DFT-r2SCAN predicts that ordered Cs₂Tl₂Te₂Se₀.₅S₀.₅ [P1̄] (remark: doubtful: the cell and its end members may not have kept one structure) has an alloy formation enthalpy from the C2/m parent compounds Cs₂Tl₂Te₂S and Cs₂Tl₂Te₂Se of 0.946 meV/atom.